Calculated properties

[CAM-B3LYP] rhombohedral LAO (R-3c), Ta_Al, site fraction 1/8: calculated maximum gap around the Fermi energy = 4.567 eV, calculated gap between the highest occupied and lowest unoccupied levels = 3.828 eV, total spin moment per cell = 2 μB [lab value: undoped LaAlO3 (perovskite, R-3c): band gap 5.6 eV]
[PET-OMat-S (machine-learned potential)] Mg3RuPd2In2Ge (Amm2): V/N = 18.1 Å3/atom